{"compound": "BCl₃ (100 °C)", "method": "PySCF (B3LYP, small basis)", "reaction energy on oxide [eV]": -0.56, "log10 of the oxide selectivity": -3.69, "log₁₀ of the exposure P·t required to coat the hole, in Pa·s": 3.62, "log10 of the fractional coverage of the slower surface": -3.20}